First-principles data

crystal; system; functional; remark; result
gas-phase dissociation ZrCl3(OtBu)⁺ → ZrCl3⁺ + OtBu; -; ωB97M-V//ωB97X-D3(BJ); not checked against measurements; dissociation energy at 0 K 3.09 eV
tetragonal (P42/nmc) phase of Hf0.5Zr0.5O2 doped with Gd on 6.25% of cation sites, with 1.56% of the O sites vacant for charge compensation; clamped to the polar phase's (111) plane at +3% biaxial strain, in its own lowest orientation, one quasi-random Hf15Zr15Gd2O63 cell; r2SCAN+rVV10; the tetragonal cell is distorted, and is tetragonal only on average; "mean Bader charge of Gd 2.23 e; mean Bader charge of Hf 2.72 e; mean Bader charge of Zr 2.69 e; mean Bader charge of O -1.36 e"